Formula & Space group & Case & Method & Remark & E$_{vac}$ − E$_{VBM}$ [eV] & lab value \\
\hline
AuAlAsBr & Cc & (010) surface, 13.7 Å film & GGA-PBE & - & 5.33 & - \\
InAlSe$_{2}$ & - & 2D sheet & GGA-PBE & doubtful & 5.70 & - \\
B1 ZnO & - & (0 0 1)-oriented surface, slab thickness = 6.4 Å & GGA-PBEsol & - & 5.14 & ZnO (P63mc): ionisation energy 7.92 eV \\
trigonal Sn$_{2}$SiGe$_{3}$ & P3m1 & (11$\bar{2}$0)-oriented surface, film thickness: 4.2 Å, termination: H & DFT-LDA & - & 4.86 & - \\
SrInAl2Sb & P3m1 & (11-20) surface, 4.5 Å film & GGA-PBEsol & - & 4.01 & - \\
monoclinic In$_{2}$GaAl$_{3}$P$_{3}$As$_{3}$ & Cm & (0 1 0)-oriented surface, slab thickness = 6.1 Å & HSE & - & 5.67 & - \\
cubic BN & F$\bar{4}$3m & (1 1 0)-oriented surface, slab thickness = 5.1 Å & DFT-LDA & - & 6.77 & - \\
cubic CaSO$_{4}$ & F$\bar{4}$3m & (1 1 0)-oriented surface, slab thickness = 6.0 Å & GGA-PBEsol & - & 7.45 & - \\
matlockite-type SrFBr & P4/nmm & (1 0 0)-oriented surface, slab thickness = 10.4 Å & r²SCAN & - & 6.06 & - \\
orthorhombic Cd$_{5}$S$_{4}$Se & Imm2 & (1 0 0)-oriented surface, slab thickness = 8.3 Å & PBEsol+D3 & - & 6.01 & - \\
orthorhombic LiSi$_{2}$N$_{3}$ & Cmc2$_{1}$ & (1 1 0)-oriented surface, slab thickness = 13.7 Å & DFT-LDA & - & 5.84 & - \\
B2 CsH & - & (1 1 0)-oriented surface, slab thickness = 10.9 Å & GGA-PBEsol & - & 2.86 & - \\